First-principles data

DFT (PBEsol) run on RhCo3C in Pm-3m, on the lattice of RhCo3N finished: average DOS within approximately ±0.2 eV of the Fermi level = 1.625 states/eV per atom, spin polarisation near the Fermi level = -31.16 %, Voigt–Reuss–Hill shear modulus = 89.05 GPa, modulus of elasticity (Hill average) = 233.6 GPa, elastic stiffness constant C11 = 370.9 GPa, elastic stiffness constant C12 = 125.0 GPa
TASK run on BaSrSbBr in R3m finished: electron effective mass = 0.46 m_e
HSE06 hybrid DFT run on FeNb₈ in Fmmm, at 2 GPa finished: atomic volume = 16.8 Å^3/atom
DFT (PBEsol) run on Cu₈Ni₂IrRu in I4/mmm finished: elastic stiffness constant C33 = 228.2 GPa, elastic stiffness constant C44 = 115.1 GPa, ν (Hill average) = 0.347, longitudinal wave velocity of the polycrystalline aggregate = 5.220 km/s, aggregate shear-wave velocity VS = 2.530 km/s, θD from the mean sound velocity = 373.5 K
optB88-vdW run on α-WLa₂O₆, -1.5% biaxial strain in the (001) plane finished: electron effective mass = 1.47 m_e
r2SCAN+D4 run on C₁₈H₁₀Te₄ in P-1, at 3 GPa finished: atomic volume = 11.2 Å^3/atom
DFT (PBEsol) run on WMnP₂ in P6₃/mmc finished: wavenumber of the lowest-lying optical phonon at the Brillouin zone centre (negative if imaginary) = 105.9 1/cm
HSE06 hybrid DFT run on Al₅In₂P₆As in R3m, +1.5% biaxial strain in the (11-20) plane finished: out-of-plane strain ε⊥ for the (11-20) orientation = -0.887 %